Calculated properties

We ran r2SCAN on TiSi4TaC6 (space group P3m1) (+1.2% biaxial strain in the (10-10) plane) and found that its lattice constant c is 16.07 Å, its density is 4.909 g/cm³, its mean distance to the nearest neighbour is 1.928 Å, its shortest distance from C to its first shell of neighbours is 1.878 Å, its longest distance from C to its first shell of neighbours is 2.169 Å and its strain normal to the (10-10) plane is -0.582 %.
We ran WC on AlAuRh₂ (space group No. 123) and found that its formation energy is -0.38 eV per atom.
When ordered Sc₀.₂₅In₀.₂₅Al₀.₅N (space group No. 10) is calculated with r2SCAN, the formation energy is -1.16 eV per atom.
When FeIr4 (space group I4/m) is calculated with PBEsol (remark: not the ground state), the volume is 13.5 Å³ per atom.
We ran PET-OMAD-S (machine-learned potential) on Ag₄Pd₂Ba (space group No. 139) and found that its formation energy is -0.14 eV per atom.
We ran TM on ordered Hf₁.₅Ti₀.₅Pd (space group No. 99) and found that its calculated band gap is 0.00 eV.
When ordered In₀.₂Al₀.₈N (space group No. 82) is calculated with r2SCAN (remark: doubtful), the hole mass (harmonic mean over directions) is 0.650 m_e.
We ran PBEsol on zinc metagermanate (space group No. 38) (remark: without LO-TO splitting) and found that its highest zone-center phonon is 820 cm⁻¹.
When CuAgSc₂ (space group No. 63) is calculated with PET-OMat-S (machine-learned potential), the bulk modulus is 80 GPa.
We ran HSE06 on AlZr₃C (space group No. 221) (in the Ti₃AlC lattice) and found that its calculated band gap is 0.00 eV.
When MgGa2Te4 (space group P-42m) is calculated with HSE06, the lattice constant a is 5.988 Å, the lattice constant c is 6.344 Å, the density is 4.922 g/cm³ and the mean distance to the nearest neighbour is 2.672 Å.
We ran MACE-MPA-0 (machine-learned potential) on CeAg₂CsCl₆ (space group No. 146) and found that its lowest optical phonon at the zone centre (negative if imaginary) is 29.96 cm⁻¹.